DFT results

Compound & Space group & Case & Method & Remark & a_iso(⁷³Ge) [MHz] & ⁷³Ge anisotropic hf coupling A_aniso (A∥ = A_iso + 2A_aniso) [MHz] \\
\hline
zincblende Si0.5Ge0.5 & F-43m & Fe substitutional on Si, an ordered alloy, charge -1, spin 5/2, about Td symmetry, nucleus: Ge with 4 Si at 2.39 to 2.40 Å, 6.06 Å from the atom with the most spin, mean of 12 alike & DD-PBE0 on HSE06 geometries & the ground state is unsure; the isotropic part lacks core polarization & -1.35 & -0.23 \\
germanium-I & - & As–vacancy pair (E center) (V(Ge)–As(Ge)), at the measured lattice, charge -2, spin 1/2, about Cs symmetry, nucleus: Ge with 4 Ge at 2.45 to 2.49 Å, 4.32 Å from the atom with the most spin, mean of 2 alike & PBEsol on HSE06 geometries & probably depends on the cell's size; sensitive to the k-mesh; the isotropic part lacks core polarization & -6.76 & -1.76 \\